When ordered Ba₂Sn₀.₅Ge₀.₅O₄ [Pm] is calculated with GGA-PBEsol, the electron effective mass is 0.45 electron masses.